First-principles data

r²SCAN+D3(BJ) run on Sc₂AlInN₄ (Cm) finished: formation energy = -1.40 eV per atom
PW91 run on L1₀-ordered AuAg (remark: doubtful: it includes the strain energy of another functional's geometry) finished: formation energy = -0.06 eV per atom [lab value: Ag0.5Au0.5 (alloy, Fm-3m): formation enthalpy -0.95 kcal/mol (solid solution)]
GGA-PBE run on Cs₂CdF₄ (I4/mmm) finished: formation energy = -2.53 eV per atom
GGA-PBE run on Zn3CdO4 (P-43m) finished: formation energy = -1.30 eV per atom
GGA-PBE run on NaSnP (P6₃mc) (remark: doubtful: it includes the strain energy of another functional's geometry) finished: formation energy = -0.30 eV per atom
PET-OMat-S (machine-learned potential) run on TiP-type HfP finished: formation energy = -1.31 eV per atom
PET-MAD-S 1.6 (machine-learned potential) run on Ge₈S₂Te₅Se, two-dimensional (2D) nanosheet (remark: doubtful: it relaxed to a cell whose proportions differ from the given one's by over 8%) finished: formation energy = -0.03 eV per atom
PBE+D3(BJ) run on CdZn4S4Te (R3m) (remark: doubtful: it includes the strain energy of another functional's geometry) finished: formation energy = -0.61 eV per atom
SevenNet-0 (machine-learned potential) run on CaZn₂Sb₂ (P3̄m1) finished: formation energy = -0.46 eV per atom
r²SCAN+D3(BJ) run on In₂TeSe (Cm) (remark: doubtful: it includes the strain energy of another functional's geometry) finished: formation energy = -0.54 eV per atom
rev-vdW-DF2 run on CoCrS2Br2 (Pmm2), sheet, 1 layer finished: formation energy = -0.68 eV per atom
GGA-PBE run on NaTl-type NaIn finished: formation energy = -0.15 eV per atom
GGA-PBE run on CaWO4 (I41/a) finished: formation energy = -2.65 eV per atom [lab value: formation enthalpy -392.5 kcal/mol, or -2.837 eV/atom (298 K)]
PBE+D3(BJ) run on Sb4Se3Te2S (Cm) finished: formation energy = -0.21 eV per atom
rev-vdW-DF2 run on GeBi₂Te₄ (R3̄m), two-dimensional (2D) nanosheet, layer number N = 1 finished: formation energy = -0.14 eV per atom
GGA-PBEsol run on SiGe (P63mc) finished: formation energy = 0.02 eV per atom
GGA-PBEsol run on TiW₂ (Fmmm) finished: formation energy = -0.03 eV per atom
SevenNet-0+D3(BJ) (machine-learned potential) run on BiSbSe₂Te (P2/m) finished: formation energy = -0.29 eV per atom
PET-MAD-S 1.6 (machine-learned potential) run on Ga₂AlP₃ (P3m1) finished: formation energy = -0.59 eV per atom
GGA-PBE run on monoclinic LaTaO4 (P21/c) (remark: doubtful: it includes the strain energy of another functional's geometry) finished: formation energy = -3.26 eV per atom
MS2 run on gamma-SnF₂ (P4₁2₁2) (remark: doubtful: it includes the strain energy of another functional's geometry) finished: formation energy = -2.22 eV per atom [lab value: SnF2 (monoclinic, C2/c): formation enthalpy -2.24 eV/atom]
GGA-PBE run on Ge₂Sb₂Se₂S₃ (Cm) (remark: doubtful: it includes the strain energy of another functional's geometry) finished: formation energy = -0.20 eV per atom
PET-OMat-S (machine-learned potential) run on ZrCo6Si4Ge2 (P3m1) finished: formation energy = -0.52 eV per atom
PET-OMat-S (machine-learned potential) run on La₂SbBi (R3̄m) finished: formation energy = -1.15 eV per atom